Calculated properties

Calculations on MoO2Cl2 adsorbed on a full inhibitor layer of (dimethylamino)dimethyl(octyl)silane (bound by SiMe2(nOct)(NMe2) + H* → SiC10H23* + C2H7N; 2.7 per nm²) on a-Al2O3 slab with 7.2 surface OH per nm² (1.11 nm² cell) with rev-vdW-DF2//r2SCAN+rVV10 (remark: not checked against measurements; one patch of a glass that a learned potential made; the slab has a lower form) yield a molecular adsorption energy (negative if bound) of -0.58 eV.